Simulation summary

r2SCAN on HSE06 geometries predicts that a nearest-neighbor H<sub>i</sub>–Mg<sub>C</sub> pair in cubic diamond (carbon) (charge +1, spin 1, about C3v symmetry, nucleus: C with 3 C at 1.47 to 1.53 Å and 1 Mg at 1.83 Å, with the most spin, mean of 3 alike) has a net spin on the atom (in its Voronoi cell) of 0.380 electrons.

r2SCAN+rVV10 on r2SCAN geometries predicts that the recoil ejection of TiH from the surface of (100)-oriented TiN with 8.4 × 10¹⁴ hydrogen atoms/cm² added to its bare surface (outward-normal kick to the whole TiH group, 4 Ti-N and 1 Ti-H bonds to the surface, Ti 2.78 Å below the highest atom, 0.71 nm² cell, 0 K) (remark: not checked against measurements) has a frozen-atom removal energy (to take neutral TiH far away with every atom frozen) of 8.14 eV.

r2SCAN+rVV10 predicts that an individual Ni adatom at the Os(0001) B-step with triangular microfacets (remark: this method missed its lab check on barriers) has a hopping barrier on the upper terrace of 0.378 eV, a hopping barrier along the step's foot of 0.535 eV, a barrier for descending the step by a hop, from its upper edge of 0.478 eV and a Ehrlich-Schwoebel barrier by a hop (descent saddle less terrace saddle) of 0.169 eV.

r2SCAN+rVV10 on rescaled rev-vdW-DF2 geometries gives Pt(111) with one Pt atom 4.6 Å below the surface replaced by Nb (remark: the same calculation in rev-vdW-DF2 missed its lab check on pure metals) a substitution energy (Nb taken from solid Nb, Pt returned to solid Pt) of -3.64 eV.

rev-vdW-DF2 gives Al(CH<sub>3</sub>)<sub>2</sub>Cl* dissociation to Al(CH<sub>3</sub>)<sub>2</sub>* + Cl* over Al-precovered, Al-terminated Al<sub>3</sub>Ti(110) (17.1 adatoms/nm²) (slab cell with a surface area of 1.4 nm²) (remark: this method missed its lab check on clean surfaces' barriers; the clean surface's value is doubtful) an energy of the transition state less that on the clean surface, both relative to the gas of 0.55 eV.

r2SCAN+rVV10 predicts that SiMe3(NHSiMe3) adsorbed on hydroxylated hexagonal La2O3(0001), with 10.0 OH per nm² (molecular adsorption, coverage 0.83 nm⁻²) (remark: not checked against measurements; one of several forms of this termination; the surface is metastable, as it has a lower form; a bond of the surface opens) has an adsorption energy (negative if bound) of -1.04 eV.

PBE0-D3(BJ)//ωB97X-D3(BJ) gives the gas-phase protolysis MoO2Cl2 + CH3CH2OH → MoO2(CH3CH2O)Cl + HCl (remark: the same calculation in ωB97M-V missed its lab check on activation energies) an activation enthalpy at 298 K (from separated reactants, singlet path) of 17.4 kJ/mol.

optB86b-vdW on r2SCAN geometries gives Zr<sub>Si</sub> in titanium monosilicide (Pnma) (remark: not checked against measurements) a solution energy (against bulk Zr and bulk Si) of 3.56 eV.

LAK on r2SCAN geometries predicts that an O atom (bonded to 2 Ga and 1 Zn; to 2 Ga and 2 Zn without the defect; 3.46 Å from the defect) at an O vacancy with one H 3.3 Å away (charge -1; as H on metal; the missing O was bonded to 2 Ga and 1 Zn; the metals nearest to the vacant site are In at 1.5 Å, Ga at 1.8 Å, Zn at 2.1 Å, In at 3.2 Å and Ga at 3.3 Å) in amorphous In-Ga-Zn-O (In:Ga:Zn = 1:2:1) (remark: such values missed their lab check; a learned potential made the glass; metals trap two of the electrons, and in HSE06 such forms are almost never as stable as charge +1) has a quadrupole coupling C_Q of ¹⁷O of 4.05 MHz.

r2SCAN on HSE06 geometries gives a nearest-neighbor F<sub>O</sub>–F<sub>O</sub> pair in α-alumina (R-3c) (charge +1, spin 1/2, about C2 symmetry, nucleus: O with 4 Al at 1.80 to 1.99 Å, 1.8 Å from the atom with the most spin, mean of 2 alike, the higher in isotropic coupling's size of 2 such) (remark: this charge is never the stable one) a quadrupole coupling eQVzz/h of ¹⁷O of 2.53 MHz and a net spin on the atom (in its Voronoi cell) of 0.005 electrons.

r²SCAN gives diffusion of F along the Σ9 (221)[1-10] symmetric tilt grain boundary of fcc Ir (remark: this method missed its lab check) an activation energy including any defect formation (along [1-10]) of 1.39 eV, an activation energy including any defect formation (along [11-4]) of 3.37 eV, an activation energy in the easiest direction minus the bulk's of -1.55 eV and an activation energy in the easiest direction minus the bulk's, plus the segregation energy of -3.33 eV.

HISS + one-dimensional multiphonon theory with HSE06 coupling predicts that V<sub>Y</sub> in C-type yttrium oxide (on Y bonded to 6 O at 2.28 Å on average, magnetization 0 μB per cell at charge -1 and 1 μB per cell at charge -2, not the lowest-energy form at charge -1) (remark: one charge is never the lowest (negative U); a lower electronic state was found; one charge would lose its carrier to a band; the host also self-traps holes; other routes probably dominate; such values missed their lab check badly, and real capture can be far faster) has a direct multiphonon capture cross-section at 300 K (hole capture at charge -2) of 1.2e-24 cm².

RPBE-D3//r2SCAN+rVV10 predicts that hexafluorobutadiene adsorbed on Ge(100)-(2×1), with one OH and one H on each dimer, and every OH on the same side of the row (coverage 0.78 per nm², reacted: C4HOF6 (with OH from the surface, on Ge)) (remark: not checked against measurements; other products may be lower) has a reactive adsorption energy from the gas (negative if exothermic) of -1.00 eV.

r2SCAN+rVV10 with HSE06 band edges + a hydrogenic model with r2SCAN's band mass gives I<sub>Se</sub> in rhombohedral bismuth selenide (R-3m) (substitutional on Wyckoff letter c (multiplicity 6), bismuth coordination number 3, mean neighbour distance 2.85 Å) (remark: spin-orbit coupling matters here, and is left out; this method missed its lab check) a transition level above valence band (+1/0) of 0.81 eV and a transition level below conduction band (+1/0) of 0.00 eV.

LAK on r2SCAN geometries gives a Zn atom (bonded to 4 O; 2.58 Å from the defect) at interstitial H (charge -1; as a hydroxyl; nearest metals Ga at 2.5 Å, Zn at 2.6 Å, Ga at 2.7 Å, Zn at 2.7 Å and Zn at 2.9 Å) in gallium zinc oxide (amorphous, 2 Ga per 1 Zn) (remark: such values missed their lab check; a learned potential made the glass; metals trap two of the electrons; includes a lasting rearrangement of the glass) a quadrupole coupling C_Q of ⁶⁷Zn of -10.5 MHz.

r2SCAN ΔSCF on HSE06 geometries predicts that an O atom (bonded to 2 Ga at 1.84 to 1.93 Å and 1 Hf at 2.14 Å; 3.2 Å from the defect's centre; 0.6 Å into the amorphous InGa3Zn2O8 from the interface) at a Ga vacancy with added H (charge -2; 3.0 Å into the amorphous InGa3Zn2O8 from the interface) in a stack of non-crystalline HfO<sub>2</sub> layer over a non-crystalline InGa<sub>3</sub>Zn<sub>2</sub>O<sub>8</sub> underlayer (remark: atoms' shifts narrowly missed their lab check; one small model of the interface; includes a wider rearrangement of the stack; an unsure alignment) has a core-level O 1s binding-energy shift (relative to the same atom without the defect) of 0.35 eV.

LAK on r2SCAN geometries gives a Zn atom (bonded to 4 O; 3.86 Å from the defect) at an O vacancy holding one H (charge -1; as H on metal; the missing O was bonded to 2 In and 2 Zn; nearest metals Zn at 1.9 Å, In at 2.1 Å, Zn at 2.7 Å, In at 3.0 Å and Ga at 3.2 Å) in amorphous In-Ga-Zn oxide (In:Ga:Zn = 1:1:2) (remark: such values missed their lab check; a learned potential made the glass; metals trap two of the electrons, and in HSE06 such forms are almost never as stable as charge +1) a quadrupole coupling C_Q of ⁶⁷Zn of 43.8 MHz.

PBEsol on HSE06 geometries predicts that a nearest-neighbor V<sub>Zr</sub>–P<sub>Si</sub> pair in zircon (ZrSiO<sub>4</sub>) (charge 0, spin 1/2, about C1 symmetry, nucleus: Zr with 8 O at 1.97 to 2.38 Å, 2.38 Å from the atom with the most spin) (remark: this charge is never the stable one; the isotropic part is numerically unsure by about 3 MHz; the isotropic part lacks core polarization) has an isotropic ⁹¹Zr hyperfine coupling a of 7.43 MHz.

GGA-PBEsol gives one adsorbed Co atom on a (100)-oriented Cu substrate compressed by 3% along both in-plane directions (remark: not checked against measurements) a hopping diffusion barrier in the easiest direction of 0.683 eV and a barrier for exchange with a surface atom of 1.140 eV.

r²SCAN gives a Zn atom (bonded to 4 O; 2.41 Å from the defect) at two interstitial H from a split H2 (charge 0; as one H on metal and a hydroxyl; the metals nearest to either H are Zn at 1.6 Å, Zn at 2.4 Å, Zn at 2.4 Å, Zn at 2.5 Å and In at 2.6 Å) in amorphous In-Zn oxide (In:Zn = 1:2) (remark: not checked against measurements; a learned potential made the glass; with the core hole its sign may differ) an initial-state Zn 1s binding-energy shift (relative to its element's mean in the defect-free film) of 0.10 eV and an initial-state Zn 1s binding-energy shift (relative to the same atom without the defect) of 0.09 eV.

optB86b-vdW on r2SCAN geometries gives diffusion of interstitial Ga in tungsten mononitride (Pm-3m) (remark: not checked against measurements) a migration barrier (in all three dimensions) of 5.24 eV and a solution energy at the highest saddle (against bulk Ga) of 6.68 eV.

binary-encounter-Bethe (BEB) theory on G0W0 levels//ωB97X-D3(BJ) predicts that gaseous In(SiH3)2 (name: bis(silyl)indium) (remark: not checked against measurements) has an electron energy at the peak of the ionization cross section of 58 eV.

HSE gives HfO<sub>2</sub>:(Mg,Ta) in the polar Pca2₁ phase, on 3.12% and 6.25% of cation sites respectively (relaxed lattice parameters and positions (zero stress), one Hf<sub>29</sub>Ta<sub>2</sub>MgO<sub>64</sub> SQS, no configurational averaging) (remark: not checked against measurements) a computed band gap (counting any defect levels) of 5.39 eV.

r2SCAN on HSE06 geometries predicts that Ga on Hf's site next to La on Hf's site in HfZrO4 (Pc) (polar orthorhombic phase, Hf and Zr in alternate (001) planes, charge -1, spin 1/2, about C1 symmetry, nucleus: Zr with 7 O at 2.05 to 2.32 Å, 2.15 Å from the atom with the most spin) (remark: this charge is never the stable one; the isotropic part is numerically unsure by about 3 MHz; the isotropic part lacks core polarization; in a test radical the isotropic part was over 25% off the all-electron value) has an isotropic ⁹¹Zr hyperfine coupling a of -6.26 MHz.

harmonic transition-state theory on r2SCAN+rVV10//rev-vdW-DF2 gives the reaction Cu(P(CH3)3)(acac)* → Cu(CH3C(O)CHC(CH2)O)(P(CH3)3)* + H* on Al/Cu-terminated η2-CuAl(001) (axes b < c < a) (acac: acetylacetonate) (remark: the same calculation in rev-vdW-DF2 missed its lab check on barriers; a bond is so stretched that an adsorbate may be little more than its pieces) a log10 of the backward rate constant in s⁻¹ (300 °C, per site at unit coverages) of 1.2.

r²SCAN gives an O atom (bonded to 2 In, 1 Ga and 1 Zn; 3.40 Å from the defect) at an O vacancy (charge 0; the missing O was bonded to 2 In and 2 Zn; nearest metals Zn at 1.4 Å, Zn at 1.5 Å, In at 2.4 Å, In at 2.6 Å and Zn at 3.6 Å) in amorphous In-Ga-Zn-O (In:Ga:Zn = 3:1:1) (remark: such values missed their lab check; a learned potential made the glass) a quadrupole coupling C_Q of ¹⁷O of 3.08 MHz and a field-gradient asymmetry η of 0.72.

harmonic transition-state theory on RPBE//rev-vdW-DF2 predicts that the reaction Si3H8* → SiH3SiH2* + SiH3* on Si-terminated MnP-type RhSi(011) (axes b < a < c) precovered with 4.4 CH2CHCH2 per nm² (slab cell with a surface area of 1.58 nm²) (remark: the layer rearranges into a higher form than its reference, and a lower one may exist; no saddle, and the path may rise further) has a log10 of the backward rate constant in s⁻¹ (300 °C, per site at unit coverages) of -6.3.

r2SCAN-D4/SMD//B3LYP-D4 gives the aqueous cleavage of the Si-H bond of SiF3-H by F⁻ with NH4⁺ (3 additional explicit water molecules, 1 M preassociated etchant, alternative associative pathway, not the lowest path found) (remark: this method missed its lab check; rough, as a constrained structure stands in for a saddle) a Gibbs energy barrier at 25 °C (largest rise from the reactants or any minimum reached first) of 55.4 kJ/mol.

r²SCAN gives a nearest-neighbor Si<sub>In</sub>–N<sub>O</sub> pair in bixbyite indium oxide (Ia-3) (charge +4, C1 symmetry, local vibrational mode: the 6th highest of 6 found about its light atoms) (remark: its lab check passed, but had no case like this; the defect has a further local mode, which wasn't calculated; may lie within the host's longitudinal optical band) an isotope shift of the harmonic wavenumber (³⁰Si in place of ²⁸Si at the defect's Si) of -3.7 cm-1, an isotope shift of the harmonic wavenumber (¹⁵N in place of ¹⁴N at the defect's N) of -6.2 cm-1 and an isotope shift of the harmonic wavenumber (¹⁸O in place of ¹⁶O at an O 1.49 Å from the defect's N) of -6.6 cm-1.

optB88-vdW//rev-vdW-DF2 predicts that adsorbed cyclo[CH(SiH<sub>3</sub>)CHCHCHCH] on the Si-terminated Mo<sub>5</sub>Si<sub>3</sub>(110) surface (remark: the same calculation in rev-vdW-DF2 missed its lab check on binding energies; some starts fell apart, so it may be short-lived) has a harmonic free energy of adsorption at 10 Pa (200 °C) of -0.17 eV, a harmonic free energy of adsorption at 10 Pa (300 °C) of 0.15 eV and a harmonic free energy of adsorption at 10 Pa (400 °C) of 0.46 eV.

r2SCAN+rVV10 predicts that Ta_5 cluster on the clean ZrN(100) surface (most stable isomer not lying flat on the surface) (remark: the program warned about an electronic state) has a shortest Ta-Ta distance within the cluster of 2.62 Å, a shortest distance to a surface N atom of 2.06 Å, a net Bader charge on the cluster of 0.31 e, a net Hirshfeld spin moment on the cluster of 2.0 μB and an adhesion energy against the free cluster frozen in this shape (positive if bound) of 12.19 eV.

HISS predicts that a nearest-neighbor V<sub>O</sub>–C<sub>Si</sub> pair in low quartz (silica) (spin magnetic moments of 0 and 1 μB in charge states 0 and -1, respectively, metastable in charge state 0) (remark: it has rearranged away from the named sites; such values missed their lab check) has an emission width at 0 K (electron capture at charge 0) of 0.70 eV and an emission width at 0 K (hole capture at charge -1) of 0.70 eV.